DFT results

[HSE06] orthorhombic BaBiO2I (Cmcm): calculated min. direct gap = 4.23 eV
[PBEsol] GaN: GaN with 4 H added, structure 3e4d39: E − E_initial = -1.06 eV